Simulation summary

| Crystal | Space group | Case | Functional | Remark | Result |
|---|---|---|---|---|---|
| B2 LuPd | - | (110) top surface, current in that plane and perpendicular to [001], single crystal with fully diffuse surfaces | r2SCAN + a Boltzmann size-effect model | not checked against measurements; its bulk resistivity comes from a calculation that missed its lab check | resistivity of a 5 nm wide square wire at 295 K 24.8 micro-ohm cm; resistivity of a 10 nm wide square wire at 295 K 16.1 micro-ohm cm; resistivity of a 20 nm wide square wire at 295 K 11.7 micro-ohm cm |
| D011 Al3Ni | - | (001) top surface, current in that plane and perpendicular to [100], single crystal with fully diffuse surfaces | r2SCAN + a Boltzmann size-effect model | not checked against measurements; its bulk resistivity comes from a calculation that missed its lab check | resistivity of a 5 nm wide square wire at 295 K 34.9 micro-ohm cm; resistivity of a 10 nm wide square wire at 295 K 23.5 micro-ohm cm; resistivity of a 20 nm wide square wire at 295 K 17.6 micro-ohm cm |
| hcp Re | - | (0001) top surface, current in that plane and perpendicular to [11-20], single crystal with fully diffuse surfaces | PBEsol + a Boltzmann size-effect model | not checked against measurements; the lattice has imaginary phonons at 295 K in one or more functionals | resistivity of a 5 nm wide square wire at 295 K 29.1 micro-ohm cm; resistivity of a 10 nm wide square wire at 295 K 21.4 micro-ohm cm; resistivity of a 20 nm wide square wire at 295 K 17.6 micro-ohm cm |
| L12 NbRu3 | Pm-3m | (001) top surface, current in that plane and perpendicular to [100], single crystal with fully diffuse surfaces | r2SCAN + a Boltzmann size-effect model | not checked against measurements; its bulk resistivity comes from a calculation that missed its lab check | resistivity of a 5 nm wide square wire at 295 K 23.1 micro-ohm cm; resistivity of a 10 nm wide square wire at 295 K 18.0 micro-ohm cm; resistivity of a 20 nm wide square wire at 295 K 15.4 micro-ohm cm |
| A15 Mo3Ge | - | averaged over orientations, single crystal with fully diffuse surfaces | r2SCAN + a Boltzmann size-effect model | not checked against measurements; its bulk resistivity comes from a calculation that missed its lab check | resistivity of a 5 nm wide square wire at 295 K 33.0 micro-ohm cm; resistivity of a 10 nm wide square wire at 295 K 23.7 micro-ohm cm; resistivity of a 20 nm wide square wire at 295 K 19.2 micro-ohm cm; resistivity of a 50 nm wide square wire at 295 K 16.6 micro-ohm cm |
| ScRh3 | Pm-3m | averaged over orientations, single crystal with fully diffuse surfaces | RPBE + a Boltzmann size-effect model | not checked against measurements; its bulk resistivity comes from a calculation that missed its lab check | resistivity of a 5 nm wide square wire at 295 K 31.9 micro-ohm cm; resistivity of a 10 nm wide square wire at 295 K 24.0 micro-ohm cm; resistivity of a 20 nm wide square wire at 295 K 20.0 micro-ohm cm; resistivity of a 50 nm wide square wire at 295 K 17.6 micro-ohm cm |
| β-MoB | - | (110) top surface, current in that plane and perpendicular to [001], single crystal with fully diffuse surfaces | r2SCAN + a Boltzmann size-effect model | not checked against measurements; its bulk resistivity comes from a calculation that missed its lab check | resistivity of a 5 nm wide square wire at 295 K 30.8 micro-ohm cm; resistivity of a 10 nm wide square wire at 295 K 21.6 micro-ohm cm; resistivity of a 20 nm wide square wire at 295 K 17.0 micro-ohm cm |
| AlB2-type TaB2 | P6/mmm | (10-10) top surface, current in that plane and perpendicular to [-12-10], single crystal with fully diffuse surfaces | r2SCAN + a Boltzmann size-effect model | not checked against measurements; its bulk resistivity comes from a calculation that missed its lab check | resistivity of a 5 nm wide square wire at 295 K 22.6 micro-ohm cm; resistivity of a 10 nm wide square wire at 295 K 16.6 micro-ohm cm; resistivity of a 20 nm wide square wire at 295 K 13.7 micro-ohm cm |
| L12 MgAg3 | - | averaged over orientations, single crystal with fully diffuse surfaces | RPBE + a Boltzmann size-effect model | not checked against measurements; its bulk resistivity comes from a calculation that missed its lab check | resistivity of a 5 nm wide square wire at 295 K 21.0 micro-ohm cm; resistivity of a 10 nm wide square wire at 295 K 12.1 micro-ohm cm; resistivity of a 20 nm wide square wire at 295 K 7.63 micro-ohm cm; resistivity of a 50 nm wide square wire at 295 K 4.91 micro-ohm cm |
| CrB-type CaSi | Cmcm | (010) top surface, current in that plane and perpendicular to [001], single crystal with fully diffuse surfaces | r2SCAN + a Boltzmann size-effect model | not checked against measurements; its bulk resistivity comes from a calculation that missed its lab check | resistivity of a 5 nm wide square wire at 295 K 91.2 micro-ohm cm; resistivity of a 10 nm wide square wire at 295 K 65.4 micro-ohm cm; resistivity of a 20 nm wide square wire at 295 K 52.1 micro-ohm cm |
| FeB-type HfSi | Pnma | (010) top surface, current in that plane and perpendicular to [001], single crystal with fully diffuse surfaces | r2SCAN + a Boltzmann size-effect model | not checked against measurements; its bulk resistivity comes from a calculation that missed its lab check | resistivity of a 5 nm wide square wire at 295 K 84.3 micro-ohm cm; resistivity of a 10 nm wide square wire at 295 K 51.3 micro-ohm cm; resistivity of a 20 nm wide square wire at 295 K 34.4 micro-ohm cm |
| MoPt2 | Immm | (011) top surface, current in that plane and perpendicular to [100], single crystal with fully diffuse surfaces | PBEsol + a Boltzmann size-effect model | not checked against measurements; its bulk resistivity comes from a calculation that missed its lab check; the lattice has imaginary phonons at 295 K in one or more functionals | resistivity of a 5 nm wide square wire at 295 K 54.9 micro-ohm cm; resistivity of a 10 nm wide square wire at 295 K 38.9 micro-ohm cm; resistivity of a 20 nm wide square wire at 295 K 30.9 micro-ohm cm |